Computed values

r2SCAN predicts that cubic CaNa$_6$Cl$_8$ [Fm$\bar{3}$m] has a band-gap shift per unit pressure of 165 meV/GPa, a calculated dE_g/d ln V of -3.67 eV, a calculated derivative of the smallest direct gap with respect to ln V of -3.67 eV and an incompressibility K of 22.2 GPa. r2SCAN predicts that tetragonal CaSiAs$_2$ [I$\bar{4}$2d] has a band-gap shift per unit pressure of -68.1 meV/GPa, a calculated dE_g/d ln V of 2.85 eV and an incompressibility K of 41.9 GPa. r2SCAN predicts that NaVS2 [R3m] has a band-gap shift per unit pressure of -35.2 meV/GPa, a calculated dE_g/d ln V of 2.14 eV, a calculated derivative of the smallest direct gap with respect to ln V of 1.60 eV, a logarithmic derivative of the magnetic moment with respect to volume of 0.32 and an incompressibility K of 60.8 GPa. r2SCAN gives double perovskite OsLa$_2$LiO$_6$ a band-gap shift per unit pressure of -19.5 meV/GPa, a calculated dE_g/d ln V of 2.00 eV, a calculated derivative of the smallest direct gap with respect to ln V of 2.00 eV, a logarithmic derivative of the magnetic moment with respect to volume of 0.16 and an incompressibility K of 103 GPa. r²SCAN+rVV10 predicts that triclinic Pr$_3$CBr$_5$ [P$\bar{1}$] (remark: 4f levels left out) has a band-gap shift per unit pressure of -70.8 meV/GPa, a calculated dE_g/d ln V of 1.63 eV, a calculated derivative of the smallest direct gap with respect to ln V of 1.25 eV and an incompressibility K of 23.0 GPa. r²SCAN+rVV10 predicts that monoclinic Nd(NO$_3$)(SO$_4$)·3H$_2$O [P2$_1$/m] (remark: 4f levels left out) has a band-gap shift per unit pressure of 6.1 meV/GPa, a calculated dE_g/d ln V of -0.22 eV and an incompressibility K of 36.3 GPa. r2SCAN predicts that monoclinic CaNb$_2$O$_{21}$P$_6$ [C2/m] has a band-gap shift per unit pressure of 28.0 meV/GPa, a calculated dE_g/d ln V of -1.57 eV, a calculated derivative of the smallest direct gap with respect to ln V of -1.57 eV and an incompressibility K of 56.1 GPa. r2SCAN gives HfNiGe [F-43m] a band-gap shift per unit pressure of 6.9 meV/GPa, a calculated dE_g/d ln V of -1.08 eV, a calculated derivative of the smallest direct gap with respect to ln V of 0.27 eV and an incompressibility K of 157 GPa. r²SCAN+U+rVV10 predicts that monoclinic CoSeO3·H2O [P21/c] has a band-gap shift per unit pressure of -29.0 meV/GPa, a calculated dE_g/d ln V of 0.79 eV, a calculated derivative of the smallest direct gap with respect to ln V of 0.95 eV, a logarithmic derivative of the magnetic moment with respect to volume of 0.03 and an incompressibility K of 27.4 GPa. r2SCAN predicts that monoclinic TiO$_5$Se [C2/c] has a band-gap shift per unit pressure of 21.8 meV/GPa, a calculated dE_g/d ln V of -1.06 eV, a calculated derivative of the smallest direct gap with respect to ln V of -0.91 eV and an incompressibility K of 48.6 GPa. r²SCAN+U+rVV10 gives triclinic Mo$_6$NaCl$_{13}$ [P$\bar{1}$] a band-gap shift per unit pressure of -32.6 meV/GPa, a calculated dE_g/d ln V of 0.56 eV, a calculated derivative of the smallest direct gap with respect to ln V of 0.56 eV and an incompressibility K of 17.2 GPa. r2SCAN gives CaIn2F6 [C2/c] a band-gap shift per unit pressure of 23.9 meV/GPa, a calculated dE_g/d ln V of -1.64 eV, a calculated derivative of the smallest direct gap with respect to ln V of -1.96 eV and an incompressibility K of 68.5 GPa.